Computed values

With r2SCAN meta-GGA, we obtain for La2 Mo1 O6 (P2₁/c, #14) (remark: without LO-TO splitting) a highest-frequency Γ mode without LO–TO splitting of 756 1/cm.
Calculations on Cu2 O4 Sc1 (I4₁/a, #88) with r2SCAN meta-GGA (remark: without LO-TO splitting) yield a highest-frequency Γ mode without LO–TO splitting of 669 1/cm.
With r2SCAN meta-GGA, we obtain for Ta3S4 (P63/m) (remark: without LO-TO splitting) a highest-frequency Γ mode without LO–TO splitting of 393 1/cm.
Calculations on Ca1 In2 Ni1 (Cmcm, #63) with r2SCAN meta-GGA (remark: without LO-TO splitting) yield a highest-frequency Γ mode without LO–TO splitting of 191 1/cm.
Calculations on Mn7Pd9 (I4/mmm) with r2SCAN meta-GGA (remark: without LO-TO splitting) yield a highest-frequency Γ mode without LO–TO splitting of 231 1/cm.
With r2SCAN+rVV10, we obtain for Fr₂NaCmBr₆ (Fm3̄m, #225) (remark: without LO-TO splitting) a highest-frequency Γ mode without LO–TO splitting of 185 1/cm.
With r2SCAN meta-GGA, we obtain for La3Ga5HfO14 (P321) (remark: without LO-TO splitting) a highest-frequency Γ mode without LO–TO splitting of 754 1/cm.
With r2SCAN+U+rVV10, we obtain for Cl8 Ga2 Ni1 (C2/c, #15) (remark: without LO-TO splitting) a highest-frequency Γ mode without LO–TO splitting of 418 1/cm.